MnCuTeO6 in No. 102 | r²SCAN | nearest neighbours (Mn–O): 1.91 Å | nearest neighbours (Te–O): 1.93 Å | nearest neighbours (Cu–O): 2.00 Å
Al2S3 (0001) in No. 167, terminated by Al over 3 S | r²SCAN | surface energy: 0.31 J/m2
Al4SrO7 in No. 15, substitutional Sm on the Sr site (Sm_Sr), in the growth regime where the defect forms most readily | r²SCAN with HSE06 band edges (remark: further charges may be stable) | formation energy with Fermi level at valence band top (charge +1): -3.62 eV | formation energy with Fermi level at valence band top (charge 0): 1.37 eV | formation energy with Fermi level at valence band top (charge -1): 7.67 eV
RhNdSi3 (101) in No. 107, terminated by half a plane of Nd over Si | r²SCAN | mean surface energy: 1.39 J/m² | mean tensile surface stress averaged over directions: 1.7 N/m